Relaxed structures from a DFT study of these cases:
- an O vacancy near the interface of amorphous Al2O3 on amorphous InGa3Zn2O8
- an O vacancy with added N near the interface of amorphous Al2O3 on amorphous InGa3Zn2O8

They can include metastable forms and reference structures, such as a clean host or a free molecule. Learned potentials proposed many of the starting structures, and made any amorphous part.

A periodic cell (Al52Ga30In10NO157Zn20, charge +5), relaxed in r2SCAN:
270
Lattice="11 0 0 0 11 0 0 0 25.3497" pbc="T T T"
Ga 8.505 3.813 0.005
O 9.748 5.291 0.097
In 2.491 3.776 0.374
O 0.918 7.918 0.437
O 7.49 9.135 0.36
N 0.166 8.909 0.452
Zn 7.124 0.108 0.645
Zn 3.644 0.62 0.614
O 5.78 7.015 0.9
Ga 3.818 7.106 0.859
Ga 5.622 4.982 0.997
O 5.755 3.084 1.16
O 3.776 5.278 1.223
O 10.979 0.861 1.466
In 0.058 5.946 1.488
O 3.112 9.965 1.49
O 2.932 2.161 1.659
O 8.777 3.398 1.757
Ga 8.426 8.681 1.824
Zn 1.362 10.556 1.83
Zn 10.549 2.741 2.146
O 5.99 0.298 2.261
O 8.571 10.478 2.302
O 0.825 4.197 2.379
O 9.725 7.512 2.369
Ga 5.95 2.062 2.618
O 3.943 7.74 2.612
O 6.124 5.343 2.848
Ga 9.985 0.179 3.237
Zn 7.951 4.266 3.24
Ga 5.685 7.193 3.167
Ga 3.661 9.694 3.229
O 7.262 8.199 3.31
O 1.016 6.655 3.402
O 0.275 9.818 3.442
Ga 2.813 1.974 3.462
O 2.585 0.206 3.787
O 7.257 2.498 3.839
Ga 10.864 8.041 3.801
O 4.594 2.487 3.886
In 6.947 10.354 3.905
Zn 4.803 4.523 3.997
O 10.079 1.866 4.051
Ga 1.338 4.641 4.086
Zn 2.858 7.006 4.192
O 5.108 9.694 4.343
Zn 8.379 7.12 4.521
O 3.09 5.142 4.627
O 1.777 2.82 4.683
O 8.472 5.303 4.707
O 2.75 8.796 4.871
O 8.784 10.791 4.904
O 5.062 7.16 4.993
Ga 8.347 1.667 5.082
Zn 1.504 10.334 5.065
O 9.904 7.974 5.374
Ga 5.411 2.346 5.604
O 5.868 4.136 5.695
O 6.59 0.925 5.786
Zn 10.766 2.826 5.839
O 0.525 4.676 5.767
Ga 4.39 8.793 5.908
Zn 4.797 5.865 6.356
O 8.825 2.749 6.49
In 2.426 3.793 6.64
In 7.724 4.785 6.622
O 0.491 10.225 6.622
In 9.24 9.662 6.72
O 3.996 2.345 6.768
Zn 10.799 6.2 6.772
O 4.452 10.417 6.895
O 7.168 9.183 7.017
O 1.447 7.022 7.296
Ga 6.238 10.737 7.3
O 0.939 2.41 7.475
O 9.248 5.705 7.617
O 6.266 6.086 7.597
O 3.675 5.074 7.717
O 4.183 8.049 7.724
Ga 0.91 8.67 7.734
Zn 1.429 0.506 7.862
O 9.021 0.21 8.171
O 10.155 8.597 8.313
O 6.197 1.18 8.505
Ga 4.492 1.926 8.49
In 8.128 2.125 8.522
Ga 3.841 9.829 8.641
O 7.162 3.998 8.721
Zn 2.94 6.691 8.699
In 6.218 7.852 8.73
O 1.987 9.644 8.785
O 3.223 0.734 8.943
Ga 5.436 4.854 8.898
Ga 0.411 2.765 9.282
Zn 8.874 5.098 9.402
O 5.574 9.777 9.424
O 9.662 3.212 9.545
O 4.592 3.313 9.678
O 0.325 0.909 9.772
O 1.693 3.997 9.763
O 4.886 6.33 9.923
O 7.804 7.325 9.934
Ga 9.533 7.897 9.88
Ga 9.662 10.988 9.916
Zn 2.017 0.163 10.453
Zn 6.332 0.225 10.533
O 10.09 6.261 10.468
O 2.106 7.019 10.513
O 8.212 1.03 10.57
Ga 3.142 3.392 10.826
O 9.883 9.458 10.937
In 0.845 5.463 11.167
O 3.102 9.815 11.229
O 2.505 1.826 11.551
In 9.181 2.603 11.708
Ga 4.52 6.401 11.753
Zn 7.915 6.364 11.752
Ga 2.248 8.335 11.845
O 0.028 3.587 11.934
O 5.368 1.022 11.998
O 3.558 4.745 12.011
O 8.21 4.475 12.083
O 6.141 6.958 12.384
Zn 3.784 0.106 12.555
O 10.361 1.108 12.803
Ga 1.152 1.572 12.842
Ga 9.927 9.109 12.823
O 3.534 7.506 12.925
O 8.551 7.879 12.941
O 0.705 8.359 12.96
O 0.724 5.671 13.275
Ga 6.219 1.877 13.363
O 2.057 0.067 13.48
Ga 6.796 8.287 13.538
O 8.069 2.142 13.602
O 6.008 3.691 13.616
Al 0.097 4.098 13.659
Zn 4.136 4.18 13.745
Al 7.833 4.13 13.796
O 6.589 10.079 13.755
O 1.313 2.896 14.068
Al 0.787 7.093 14.258
O 9.762 10.056 14.391
Ga 9.489 0.967 14.578
O 9.581 4.089 14.56
O 7.531 5.643 14.76
Al 3.804 7.54 14.763
O 4.266 5.75 14.991
O 5.556 1.391 15.071
O 5.816 7.659 15.08
O 3.437 9.325 15.084
Al 2.071 10.501 15.142
O 2.166 6.843 15.271
O 10.396 7.315 15.277
Al 6.524 10.881 15.3
O 3.338 3.48 15.481
Al 5.928 5.833 15.619
Al 8.842 6.515 15.678
Al 1.492 2.561 15.835
O 8.128 0.394 15.902
O 10.582 1.955 15.881
Al 2.643 5.183 15.884
Al 10.009 9.022 15.889
O 2.319 1.006 16.024
O 0.729 9.693 16.029
Al 4.857 2.739 16.111
O 0.913 4.328 16.146
O 8.335 8.237 16.058
Al 9.879 3.612 16.374
O 5.891 4.163 16.456
O 5.814 9.854 16.525
Al 6.659 8.251 16.714
Al 4.146 9.389 16.731
O 8.192 2.91 16.93
O 9.069 5.23 16.916
O 4.195 7.692 17.08
O 6.779 6.405 17.183
Al 7.413 4.459 17.34
Al 8.116 1.252 17.458
O 4.414 1.972 17.597
O 2.743 5.346 17.648
O 2.983 10.248 17.621
O 1.654 2.594 17.84
Al 1.229 9.664 17.761
Al 2.784 1.073 17.882
Al 1.221 4.412 18.11
O 10.322 9.129 18.135
Al 2.999 7.019 18.174
O 1.542 8.005 18.246
O 6.675 0.688 18.336
O 10.392 3.507 18.252
O 7.013 8.591 18.439
O 9.486 0.853 18.516
O 0.192 5.778 18.525
O 1.017 0.259 18.603
Al 0.048 1.862 18.592
Al 7.395 6.895 18.902
Al 10.898 7.465 18.947
Al 9.579 5.105 18.983
Al 5.233 1.605 19.128
O 7.647 4.78 19.089
O 9.123 6.904 19.19
Al 6.538 10.119 19.304
Al 9.594 10.267 19.346
O 3.53 1.006 19.639
O 4.91 9.393 19.659
O 3.532 6.878 19.856
O 6.002 2.959 20.102
O 6.088 6.483 20.063
O 8.082 10.095 20.24
O 0.586 1.948 20.335
O 1.813 4.501 20.264
Al 6.265 4.74 20.449
Al 1.14 0.189 20.457
O 5.794 0.475 20.617
O 0.52 7.339 20.646
Al 5.075 7.884 20.609
O 2.311 9.81 20.55
Al 3.979 10.574 20.64
O 9.882 4.78 20.807
O 10.632 10.261 20.751
Al 3.094 5.558 20.905
Al 1.393 3.116 21.331
Al 6.596 1.837 21.394
Al 1.955 8.239 21.382
O 4.519 4.686 21.493
Al 0.352 5.705 21.511
O 6.37 8.546 21.745
O 8.309 2.116 21.835
Al 8.873 3.843 21.917
O 3.767 8.215 21.871
Al 7.758 9.532 21.876
O 7.318 4.78 21.955
O 2.803 2.446 22.243
O 2.11 6.312 22.227
O 1.165 0.33 22.277
O 0.629 4.124 22.54
O 4.036 10.949 22.515
Al 10.873 10.08 22.554
Al 4.251 3.367 22.654
O 9.294 9.056 22.671
O 5.753 2.422 22.838
Al 2.593 0.834 23.048
O 1.05 8.668 22.988
O 7.243 10.949 22.965
O 10.704 6.386 23.212
Al 8.522 1.231 23.436
Al 6.903 5.668 23.416
Al 4.367 7.91 23.424
Al 5.498 10.717 23.502
O 9.301 3.697 23.627
Al 9.529 7.613 23.632
O 5.502 6.626 23.703
Al 1.495 6.97 23.829
O 10.115 0.522 23.86
O 7.94 7.01 24.029
Al 10.906 4.509 24.155
O 5.342 9.127 24.252
O 4.164 3.45 24.419
O 3.087 7.529 24.594
O 2.04 0.767 24.717
Al 5.832 2.55 24.725
O 6.792 4.517 24.818
Al 6.538 7.905 24.842
O 5.298 0.784 24.929
O 7.676 1.883 24.886
Al 0.335 1.253 25.022
O 1.334 5.481 24.981
O 0.465 3.008 25.136
O 10.126 8.806 25.106

A periodic cell (Al52Ga30In10NO157Zn20, charge +4, net moment 1 μB), relaxed in r2SCAN:
270
Lattice="11 0 0 0 11 0 0 0 25.3497" pbc="T T T"
Ga 8.5 3.798 0.011
O 9.753 5.246 0.13
In 2.488 3.782 0.394
O 0.876 7.715 0.357
N 0.209 8.849 0.443
O 7.396 9.168 0.377
Zn 7.096 0.116 0.615
Zn 3.609 0.63 0.644
O 5.757 6.997 0.881
Ga 3.802 7.099 0.869
Ga 5.621 4.98 1.002
O 5.753 3.08 1.161
O 3.772 5.273 1.26
O 0.01 0.822 1.455
In 0.075 5.994 1.48
O 3.087 9.996 1.542
Ga 8.608 8.7 1.641
Zn 1.228 10.256 1.575
O 2.927 2.176 1.671
O 8.766 3.317 1.748
Zn 10.584 2.756 2.089
O 6.026 0.31 2.254
O 8.658 10.458 2.26
O 0.83 4.229 2.364
O 9.745 7.48 2.477
Ga 5.969 2.068 2.625
O 3.966 7.762 2.605
O 6.164 5.35 2.833
Ga 5.725 7.219 3.126
Ga 10.063 0.194 3.183
Zn 7.99 4.237 3.229
O 7.317 8.182 3.196
Ga 3.676 9.736 3.265
O 1.082 6.661 3.441
O 0.355 9.827 3.437
Ga 2.828 1.976 3.47
Ga 10.953 8.06 3.845
In 7.03 10.271 3.798
O 4.613 2.53 3.874
O 7.259 2.503 3.862
O 2.773 0.252 3.969
O 10.096 1.86 4.031
Zn 4.83 4.556 3.98
Ga 1.353 4.678 4.072
Zn 2.929 7.008 4.195
Zn 8.497 7.081 4.3
O 5.183 9.67 4.326
O 3.116 5.133 4.648
O 1.768 2.841 4.662
O 8.546 5.284 4.677
O 2.788 8.799 4.885
O 8.797 10.77 4.883
O 5.086 7.151 4.967
Ga 8.373 1.643 5.069
Zn 1.557 10.365 5.074
O 9.944 7.942 5.385
Ga 5.452 2.376 5.579
O 5.901 4.17 5.686
O 6.629 0.968 5.816
Zn 10.789 2.843 5.801
O 0.544 4.697 5.759
Ga 4.442 8.796 5.891
Zn 4.827 5.877 6.352
O 8.856 2.752 6.467
In 2.452 3.809 6.605
In 7.755 4.815 6.588
O 0.51 10.223 6.612
Zn 10.792 6.237 6.711
In 9.246 9.642 6.696
O 4.035 2.369 6.752
O 4.486 10.418 6.889
O 7.179 9.191 7.058
O 1.448 7.021 7.317
Ga 6.269 10.764 7.259
O 0.963 2.419 7.455
O 9.268 5.716 7.611
O 6.29 6.097 7.602
O 3.697 5.079 7.713
O 4.205 8.048 7.707
Ga 0.924 8.677 7.73
Zn 1.449 0.514 7.837
O 9.031 0.214 8.144
O 10.168 8.623 8.321
O 6.204 1.157 8.531
Ga 4.508 1.928 8.471
In 8.137 2.127 8.487
Ga 3.864 9.829 8.622
O 7.172 3.994 8.702
Zn 2.951 6.694 8.688
In 6.228 7.865 8.732
O 2.012 9.642 8.783
O 3.229 0.743 8.924
Ga 5.447 4.856 8.882
Ga 0.418 2.764 9.251
Zn 8.887 5.094 9.382
O 9.671 3.209 9.533
O 5.543 9.746 9.488
O 4.604 3.31 9.672
O 0.329 0.909 9.752
O 1.697 3.989 9.767
O 4.891 6.325 9.921
O 7.813 7.325 9.938
Ga 9.543 7.892 9.871
Ga 9.666 10.983 9.887
Zn 2.018 0.158 10.429
Zn 6.327 0.229 10.522
O 10.099 6.257 10.463
O 2.124 7.011 10.526
O 8.222 1.026 10.557
Ga 3.152 3.384 10.816
O 9.883 9.46 10.931
In 0.853 5.454 11.163
O 3.076 9.824 11.257
O 2.508 1.821 11.551
In 9.178 2.601 11.693
Ga 4.507 6.402 11.744
Zn 7.907 6.363 11.743
O 0.025 3.584 11.939
Ga 2.242 8.333 11.854
O 5.367 1.027 12.001
O 3.557 4.737 12.011
O 8.21 4.474 12.086
O 6.132 6.952 12.385
Zn 3.769 0.127 12.552
O 10.356 1.115 12.808
Ga 1.147 1.58 12.839
Ga 9.916 9.112 12.812
O 3.528 7.501 12.934
O 8.541 7.881 12.939
O 0.694 8.358 12.964
O 0.717 5.67 13.274
Ga 6.213 1.883 13.365
O 2.048 0.081 13.496
Ga 6.784 8.284 13.534
O 8.064 2.145 13.601
O 6.003 3.697 13.624
Al 0.089 4.097 13.66
Al 7.834 4.13 13.799
Zn 4.128 4.187 13.751
O 6.582 10.076 13.761
O 1.306 2.897 14.075
Al 0.774 7.091 14.257
O 9.751 10.061 14.382
Ga 9.482 0.976 14.578
O 9.577 4.091 14.567
O 7.526 5.644 14.764
Al 3.791 7.537 14.772
O 4.254 5.748 15.003
O 5.55 1.394 15.075
O 5.807 7.657 15.083
O 3.417 9.322 15.094
Al 2.056 10.506 15.152
O 2.15 6.839 15.275
O 10.382 7.317 15.276
Al 6.516 10.882 15.303
O 3.329 3.48 15.488
Al 5.92 5.831 15.622
Al 8.83 6.517 15.688
Al 1.479 2.563 15.846
O 8.12 0.395 15.904
O 10.575 1.956 15.89
Al 2.617 5.177 15.894
Al 9.995 9.027 15.873
O 2.307 1.008 16.037
O 0.708 9.701 16.039
Al 4.847 2.74 16.118
O 8.325 8.243 16.064
O 0.896 4.324 16.158
Al 9.893 3.625 16.388
O 5.887 4.16 16.462
O 5.799 9.856 16.524
Al 6.646 8.254 16.718
Al 4.13 9.392 16.739
O 8.194 2.911 16.936
O 9.066 5.233 16.923
O 4.184 7.694 17.083
O 6.773 6.407 17.181
Al 7.411 4.455 17.347
Al 8.107 1.253 17.462
O 4.403 1.97 17.602
O 2.964 10.248 17.628
O 2.739 5.348 17.651
Al 1.207 9.665 17.776
Al 2.769 1.074 17.894
O 1.642 2.591 17.85
Al 1.247 4.408 18.191
Al 2.988 7.021 18.178
O 1.529 8.004 18.248
O 10.317 9.134 18.162
O 6.665 0.686 18.338
O 10.381 3.51 18.276
O 6.993 8.591 18.443
O 9.473 0.852 18.525
O 0.191 5.778 18.548
O 1.001 0.262 18.619
Al 0.033 1.864 18.604
Al 7.38 6.894 18.905
Al 9.573 5.11 18.996
Al 10.884 7.468 18.955
Al 5.221 1.603 19.134
O 7.635 4.78 19.095
O 9.109 6.907 19.178
Al 6.523 10.118 19.319
Al 9.579 10.27 19.365
O 3.517 1.006 19.643
O 4.887 9.393 19.655
O 3.518 6.871 19.855
O 5.983 2.961 20.109
O 6.069 6.48 20.057
O 1.862 4.447 20.201
O 0.562 1.955 20.348
O 8.067 10.09 20.25
Al 1.112 0.195 20.477
Al 6.242 4.742 20.463
O 5.781 0.474 20.612
Al 5.053 7.88 20.605
O 2.282 9.812 20.56
Al 3.952 10.569 20.641
O 0.472 7.371 20.663
O 9.851 4.817 20.828
O 10.604 10.276 20.777
Al 3.056 5.563 20.911
Al 1.375 3.138 21.325
Al 6.578 1.834 21.401
Al 1.922 8.248 21.416
O 4.492 4.699 21.503
Al 0.263 5.787 21.595
O 6.359 8.542 21.725
O 8.292 2.119 21.834
Al 8.855 3.848 21.925
O 3.747 8.22 21.864
Al 7.748 9.521 21.89
O 7.3 4.784 21.965
O 2.057 6.339 22.224
O 1.145 0.344 22.291
O 2.774 2.466 22.261
O 0.6 4.158 22.521
O 4.016 10.961 22.504
Al 10.852 10.087 22.584
Al 4.231 3.382 22.666
O 9.274 9.067 22.715
O 5.729 2.425 22.836
O 1.034 8.693 23.008
O 7.214 10.956 22.954
Al 2.578 0.844 23.052
O 10.662 6.431 23.265
Al 8.506 1.226 23.432
Al 6.907 5.676 23.432
Al 4.356 7.894 23.41
Al 5.469 10.723 23.502
O 9.294 3.685 23.628
O 5.496 6.621 23.678
Al 9.508 7.672 23.759
O 10.094 0.509 23.868
Al 1.467 7.001 23.905
O 7.915 7.022 24.073
Al 10.905 4.488 24.174
O 5.313 9.127 24.227
O 4.159 3.461 24.429
O 3.106 7.51 24.59
O 2.031 0.749 24.72
Al 5.812 2.55 24.727
O 6.792 4.513 24.821
O 5.258 0.788 24.927
O 7.65 1.873 24.872
O 1.357 5.413 24.932
Al 6.502 7.917 24.851
Al 0.327 1.232 25.025
O 0.441 2.979 25.149
O 9.946 8.674 25.334

A periodic cell (Al52Ga30In10NO157Zn20, charge +5), relaxed in r2SCAN:
270
Lattice="11 0 0 0 11 0 0 0 25.3497" pbc="T T T"
O 9.685 5.286 0.082
O 7.516 9.118 0.31
In 2.459 3.789 0.378
Zn 7.119 0.081 0.596
Zn 3.657 0.667 0.596
O 5.754 7.009 0.886
Ga 3.785 7.112 0.871
Ga 5.595 4.97 0.986
O 0.906 8.569 0.98
O 5.742 3.069 1.16
O 3.752 5.279 1.218
O 0.018 0.827 1.461
O 3.202 10.031 1.517
In 10.964 5.84 1.551
O 2.912 2.177 1.671
Ga 8.538 8.652 1.719
O 8.791 3.396 1.751
Zn 1.465 10.649 1.936
O 6.054 0.289 2.238
Zn 10.533 2.682 2.182
O 8.646 10.422 2.274
O 0.801 4.149 2.425
O 9.732 7.44 2.422
Ga 5.981 2.047 2.615
O 3.957 7.751 2.616
O 6.131 5.328 2.824
Ga 5.71 7.184 3.129
Zn 7.953 4.252 3.237
O 7.294 8.177 3.225
Ga 3.717 9.706 3.246
Ga 10.009 0.13 3.273
O 1.045 6.622 3.416
Ga 2.837 1.99 3.478
O 0.317 9.81 3.495
O 2.595 0.216 3.796
O 7.283 2.484 3.834
Ga 10.917 8.029 3.808
In 7.008 10.289 3.833
O 4.623 2.473 3.884
Zn 4.822 4.517 3.994
O 10.098 1.829 4.059
Ga 1.358 4.645 4.11
Zn 2.891 7.009 4.195
Zn 8.431 7.103 4.425
O 5.16 9.726 4.361
O 3.117 5.143 4.628
O 1.804 2.823 4.709
O 8.497 5.292 4.691
O 2.799 8.805 4.871
O 8.785 10.767 4.898
O 5.102 7.165 4.972
Ga 8.354 1.648 5.09
Zn 1.544 10.325 5.098
O 9.923 7.955 5.366
Ga 5.433 2.351 5.611
O 5.889 4.142 5.682
O 6.623 0.952 5.819
O 0.544 4.674 5.788
Zn 10.776 2.828 5.856
Ga 4.44 8.793 5.909
Zn 4.817 5.874 6.343
O 8.846 2.745 6.484
In 7.742 4.795 6.61
O 0.506 10.218 6.637
In 2.44 3.786 6.662
In 9.249 9.635 6.72
O 4.021 2.348 6.776
Zn 10.807 6.211 6.766
O 4.475 10.418 6.901
O 7.176 9.179 7.034
O 1.463 7.022 7.295
Ga 6.262 10.745 7.29
O 0.951 2.404 7.485
O 9.264 5.699 7.617
O 6.281 6.088 7.591
O 3.697 5.078 7.709
O 4.204 8.044 7.713
Ga 0.925 8.665 7.748
Zn 1.438 0.501 7.873
O 9.03 0.201 8.162
O 10.167 8.586 8.318
O 6.207 1.16 8.531
Ga 4.508 1.917 8.498
In 8.135 2.118 8.512
Ga 3.859 9.825 8.642
O 7.167 3.99 8.703
Zn 2.958 6.692 8.694
In 6.23 7.85 8.732
O 2.008 9.633 8.798
O 3.232 0.731 8.944
Ga 5.444 4.851 8.885
Ga 0.415 2.761 9.289
Zn 8.882 5.094 9.4
O 9.665 3.206 9.542
O 5.57 9.753 9.457
O 4.601 3.313 9.677
O 0.331 0.903 9.773
O 1.701 3.995 9.757
O 4.892 6.326 9.916
O 7.815 7.309 9.932
Ga 9.542 7.888 9.885
Ga 9.666 10.983 9.91
Zn 2.028 0.163 10.456
Zn 6.335 0.216 10.537
O 10.104 6.254 10.467
O 2.119 7.019 10.511
O 8.22 1.024 10.567
Ga 3.15 3.39 10.821
O 9.883 9.454 10.936
In 0.86 5.461 11.165
O 3.103 9.818 11.244
O 2.505 1.829 11.55
In 9.178 2.602 11.703
Ga 4.515 6.405 11.742
Zn 7.908 6.364 11.75
Ga 2.245 8.337 11.844
O 0.026 3.588 11.928
O 5.366 1.025 11.995
O 3.553 4.749 12.005
O 8.205 4.474 12.076
O 6.135 6.961 12.38
Zn 3.788 0.105 12.565
O 10.359 1.11 12.803
Ga 1.15 1.574 12.839
Ga 9.923 9.109 12.821
O 3.531 7.506 12.921
O 8.546 7.88 12.94
O 0.701 8.36 12.958
O 0.723 5.673 13.272
Ga 6.215 1.882 13.358
O 2.056 0.073 13.483
Ga 6.789 8.289 13.534
O 8.065 2.146 13.597
O 6.001 3.696 13.613
Al 0.091 4.101 13.652
Zn 4.13 4.186 13.74
Al 7.826 4.134 13.789
O 6.578 10.081 13.751
O 1.306 2.9 14.063
Al 0.782 7.095 14.255
O 9.755 10.058 14.388
Ga 9.482 0.968 14.572
O 9.573 4.096 14.553
O 7.523 5.649 14.753
Al 3.798 7.546 14.753
O 4.26 5.756 14.987
O 5.549 1.395 15.066
O 5.807 7.664 15.078
O 3.432 9.327 15.085
Al 2.066 10.506 15.143
O 2.163 6.851 15.268
O 10.39 7.319 15.274
Al 6.514 10.884 15.296
O 3.332 3.487 15.476
Al 5.921 5.84 15.615
Al 8.835 6.519 15.67
Al 1.486 2.569 15.828
O 8.118 0.398 15.896
O 10.572 1.963 15.875
Al 2.645 5.193 15.881
Al 10.003 9.025 15.887
O 2.309 1.014 16.022
O 0.722 9.698 16.026
Al 4.85 2.745 16.104
O 0.91 4.339 16.134
O 8.327 8.24 16.055
Al 9.857 3.613 16.365
O 5.881 4.17 16.451
O 5.806 9.858 16.523
Al 6.652 8.256 16.713
Al 4.138 9.388 16.734
O 8.175 2.915 16.922
O 9.056 5.234 16.909
O 4.192 7.695 17.097
O 6.77 6.41 17.181
Al 7.401 4.467 17.335
Al 8.103 1.257 17.451
O 4.405 1.979 17.588
O 2.731 5.353 17.649
O 2.975 10.256 17.616
O 1.644 2.606 17.832
Al 1.222 9.67 17.759
Al 2.775 1.082 17.875
Al 1.196 4.423 18.071
O 10.312 9.133 18.129
O 10.379 3.514 18.236
Al 2.991 7.024 18.186
O 1.532 8.012 18.243
O 6.664 0.694 18.33
O 7.008 8.598 18.437
O 9.477 0.862 18.506
O 0.176 5.784 18.512
O 1.007 0.27 18.594
Al 0.039 1.872 18.583
Al 7.383 6.902 18.903
Al 10.889 7.468 18.944
Al 9.567 5.108 18.982
Al 5.223 1.612 19.119
O 7.633 4.786 19.085
O 9.112 6.906 19.196
Al 6.529 10.125 19.3
Al 9.583 10.277 19.334
O 3.523 1.016 19.629
O 4.903 9.396 19.66
O 3.502 6.897 19.879
O 5.983 2.966 20.095
O 6.07 6.49 20.061
O 8.073 10.11 20.232
O 0.578 1.964 20.325
O 1.78 4.54 20.311
Al 1.128 0.203 20.449
Al 6.248 4.744 20.438
O 2.303 9.826 20.534
O 5.784 0.482 20.612
O 0.525 7.331 20.634
Al 5.071 7.898 20.629
Al 3.969 10.585 20.63
O 10.62 10.274 20.74
O 9.877 4.765 20.802
Al 3.078 5.58 20.941
Al 1.375 3.124 21.341
Al 6.579 1.847 21.39
Al 1.957 8.248 21.355
O 4.506 4.696 21.501
Al 0.358 5.694 21.501
O 6.374 8.557 21.743
O 8.294 2.117 21.823
Al 8.854 3.845 21.91
O 7.295 4.777 21.946
O 3.759 8.239 21.883
Al 7.752 9.553 21.869
O 2.794 2.45 22.228
O 1.146 0.353 22.269
O 2.101 6.334 22.268
Al 10.861 10.087 22.539
O 4.026 10.957 22.503
O 0.629 4.127 22.567
Al 4.231 3.372 22.655
O 9.277 9.066 22.675
O 5.739 2.438 22.834
O 1.042 8.702 22.927
Al 2.583 0.84 23.034
O 7.234 10.96 22.964
O 10.66 6.378 23.168
Al 8.524 1.246 23.429
Al 6.817 5.652 23.395
Al 4.286 7.911 23.459
Al 5.486 10.706 23.486
O 9.289 3.668 23.617
Al 9.448 7.576 23.576
O 5.417 6.612 23.703
Al 1.415 7.029 23.834
O 10.108 0.514 23.875
O 7.864 6.984 23.98
Al 10.871 4.524 24.156
O 5.311 9.122 24.25
O 4.134 3.446 24.422
O 3.001 7.586 24.645
O 2.05 0.783 24.707
Al 5.822 2.554 24.717
O 6.752 4.495 24.8
Al 6.506 7.901 24.827
O 5.305 0.783 24.91
O 7.671 1.888 24.881
Al 0.346 1.252 25.025
O 0.462 3.02 25.14
O 1.255 5.552 25.05
O 10.135 8.386 25.159
Ga 8.477 3.789 25.343
N 0.392 8.123 25.326
